First-principles data

With PBEsol against the same structure relaxed again, we obtain for NbAsO5 [P-1] (compare: structure) a ΔE (PBEsol) with respect to the trial's reported lower-lying structure of 62 meV/atom.